Simulation summary

[MACE-MPA-0 (machine-learned potential)] SnGeTe3 (space group P-31m), Sn_Ge^{0} defect, 30-atom cell, from the pure elements (remark: doubtful: it includes the strain energy of another functional's geometry): formation energy = 0.14 eV